First-principles data

crystal  space group  system  method  E_form [eV/atom]
InAl2TiO6  R-3  -  r2SCAN+U  -2.96
InO4Os  P21/c, No. 14  -  r2SCAN  -1.42
As2CdSe2Th5  R-3m, No. 166  -  r2SCAN+rVV10  -1.30
AlGeSe  R-3m, No. 166  -  r2SCAN+rVV10  -0.58
TaAu2  I4/mmm  -  r2SCAN  -0.08
MnPd3  P63/mmc, No. 194  -  revTPSS  -0.22
In5Mg3RuTc  Cmcm, No. 63  no spin  r2SCAN  -0.13
TaVC2  R-3m  no spin  r2SCAN  -0.58
MgO6SSr2  Cmme, No. 67  -  r2SCAN  -2.56
HfIn2O5  P21/c, No. 14  -  r2SCAN  -2.53
CrNbO6Y  Pna21, No. 33  -  r2SCAN+U  -3.01
IrU2Zn3  R-3m, No. 166  -  r2SCAN  -0.29